At the r2SCAN+rVV10 level, an MFM capacitor at 0 V (ferroelectric: tetragonal P4mm KNbO₃ (001), both electrodes: Al (001)) (16 cation planes thick, ending in NbO2 below and KO above, fcc Al strained to fit the film, abrupt single-domain model, polarized away from the top interface, at the interface that the polarization points toward) (remark: not checked against measurements; an electrode reconstructed) shows a distance from the film's outermost cations to the electrode's first plane of 2.05 Å, a buckling of the electrode's first plane of 0.00 Å, a Bader charge of the nearer half of the electrode of 5.62 e/nm², a mean Bader charge of the film's outermost O of -1.41 e and a greatest height of the film's O beyond its outermost cations of 0.06 Å. According to r2SCAN+rVV10, a shorted capacitor of polar (Pca21) Hf0.5Zr0.5O2 (001) between Mo(110) electrodes (8 cation planes thick, ordered alloy, bcc Mo strained to fit the film, abrupt single-domain model, polarization counted from cubic fluorite, with Nb in place of all the outermost cations and 1/2 O added for each outermost cation at its top interface, polarized toward the top interface, at the interface that the polarization points toward) (remark: not checked against measurements) has a distance from the film's outermost cations to the electrode's first plane of 2.50 Å, a buckling of the electrode's first plane of 0.47 Å, a Bader charge of the nearer half of the electrode of 3.45 e/nm², a mean Bader charge of the film's outermost O of -1.19 e and a greatest height of the film's O beyond its outermost cations of 1.19 Å. According to r2SCAN+rVV10, a ferroelectric Pca2_1 Hf₀.₅Zr₀.₅O₂(001) film sandwiched between C-terminated TiC(111) electrodes under short-circuit conditions (8 cation planes thick, ordered alloy, rock-salt TiC strained to fit the film, single domain, polarization counted from cubic fluorite, at the interface that the polarization points toward) (remark: not checked against measurements; an electrode reconstructed; an interface reacted; the film reconstructed here) has a distance from the film's outermost cations to the electrode's first plane of 1.54 Å, a buckling of the electrode's first plane of 0.42 Å, a Bader charge of the nearer half of the electrode of -1.85 e/nm², a mean Bader charge of the film's outermost O of -1.29 e and a greatest height of the film's O beyond its outermost cations of 1.99 Å. At the r2SCAN+rVV10 level, an MFM capacitor at 0 V (ferroelectric: tetragonal P4mm BaTiO₃ (001), both electrodes: Pt (001)) (21 cation planes thick, ending in TiO2, fcc Pt strained to fit the film, abrupt single-domain model, at the interface that the polarization points away from) (remark: not checked against measurements) shows a distance from the film's outermost cations to the electrode's first plane of 2.13 Å, a buckling of the electrode's first plane of 0.00 Å, a Bader charge of the nearer half of the electrode of 0.38 e/nm², a mean Bader charge of the film's outermost O of -1.14 e and a greatest height of the film's O beyond its outermost cations of 0.03 Å.